Crystal; Space group; Method; Result
ordered Hf0.25Zr0.75O2; No. 25; HSE06+BSE; "ground-state direct-exciton binding energy 1.087 eV; lowest bright exciton energy 5.005 eV; real part of the complex refractive index at 589 nm with excitonic effects 1.813"
ordered Sr0.8Ba0.2O; No. 139; HSE06+BSE; "ground-state direct-exciton binding energy 0.614 eV; real part of the complex refractive index at 589 nm with excitonic effects 1.945"